clean TiN(100) surface, bis(cyclopentadienyl)ruthenium adsorbed on a full inhibitor layer of acetylacetone (enol) (bound by Hacac → C5H7O2* + ½ H2; 3.4 per nm²), less one molecule per cell,, 1.78 nm² cell / optB88-vdW//r²SCAN+rVV10 (remark: not checked against measurements) / molecular adsorption energy (negative if bound): -0.68 eV